DFT results

Within HISS, an arsenic dangling bond with three Ga neighbours plus an added H atom, near the interface of a HfO2 on GaAs(110) stack (GaAs side of interface 2, the lower (110) face of GaAs against HfO2, 1.1 Å in) (remark: one site in one model; shallow levels aren't counted; a lower structure may be missing) is found to have a stable charge state for E_F from E_V to E_C in GaAs of 0.00 e.
a regular As-As bond near the interface of Al2O3 on As-terminated GaAs(001) (1.0 Å into the GaAs from interface 1, the upper As-terminated (001) face of GaAs against Al2O3, at a site bonded to 1 As + 2 Ga) was studied in r2SCAN meta-GGA (remark: one site in one model; shallow levels aren't counted), where its stable charge state for E_F from E_V to E_C in GaAs equals 0.00 e.